[HSE06 on r2SCAN geometries] non-crystalline InGaZnO₄ formed by cooling at 270 kelvin per picosecond, O atom (bonded to 1 In, 1 Ga and 1 Zn; 3.18 Å from the defect) at interstitial H (charge +1; as a hydroxyl; nearest metals Zn at 2.5 Å, Ga at 2.6 Å, In at 2.6 Å, Zn at 2.9 Å and In at 3.1 Å) (remark: such values missed their lab check; a learned potential made the glass): quadrupole coupling C_Q of ¹⁷O = 5.41 MHz